Calculated properties

Q: What does PBEsol on HSE06 geometries give for an interstitial C atom in GaAs (spin-1/2 center with charge +1 and roughly C_2v symmetry)?
A: The net spin on all the As atoms is 0.23 electrons, the net spin on all the C atoms is 0.57 electrons and the net spin on all the Ga atoms is 0.20 electrons.